DFT results

We ran LAK on r2SCAN geometries on an O atom (bonded to 3 In; 3.42 Å from the defect) at an O vacancy (charge 0; the missing O was bonded to 1 In and 2 Ga; nearest metals Ga at 1.6 Å, Ga at 1.9 Å, In at 2.0 Å, Ga at 3.2 Å and In at 3.2 Å) in amorphous In-Ga oxide (In:Ga = 3:1) (remark: such values missed their lab check; a learned potential made the glass) and found that its ¹⁷O QCC (C_Q) is 4.85 MHz.
When the reaction TiCl3(NH2)(g) + e⁻ → TiCl3(g) + NH2⁺(g) + 2e⁻ is calculated with B2GP-PLYP-D3(BJ)//ωB97X-D3(BJ) (remark: not checked against measurements), the thermochemical threshold at 0 K is 14.59 eV.